PBEsol predicts that Ti5Nb4Ir in P4/mmm has a mean density of states in a window of roughly ±0.2 eV centred on E_F of 1.489 states/eV per atom.
PBEsol predicts that LuPd2Sb in No. 225 has a mean density of states in a window of roughly ±0.2 eV centred on E_F of 0.280 states/eV per atom and an avg. Fermi velocity v_F of 5.649 10⁵ m/s.
PBEsol gives Mn5Ta in No. 189 a mean density of states in a window of roughly ±0.2 eV centred on E_F of 1.381 states/eV per atom, an electron spin polarization in an energy window around E_F of -23.61 % and a max. atomic spin moment m_s of 1.087 μB.
r2SCAN+SOC gives Cr3Ge in No. 225 a mean density of states in a window of roughly ±0.2 eV centred on E_F of 0.668 states/eV per atom, a max. atomic spin moment m_s of 2.290 μB and a largest orbital moment magnitude on any atom of 0.014 μB.